First-principles data

Q: What does DFT-LDA give for TiAg2F8 (P-3m1)?
A: The density of states within about 0.4 eV of the Fermi level is 0.217 states/eV per atom.

Task: estimate the r2SCAN meta-GGA result for a substitutional S impurity at the Se site in chalcopyrite CuGaSe2 (1-in-16 replacement).
Answer: calculated widest gap near the Fermi level 0.610 eV and calculated gap between filled and empty levels 0.610 eV
When undoped CuGaSe2 (chalcopyrite, I-42d) is measured, the band gap is 1.65 eV.

Task: estimate the DFT (PBEsol) result for K4CdBi2 (R-3m) (remark: without LO-TO splitting).
Answer: highest zone-center phonon 193 cm-1

Q: What does HSE12 give for Mg3Y3PdGa2 (P31m, no. 157)?
A: The density of states within about 0.4 eV of the Fermi level is 0.524 states/eV per atom.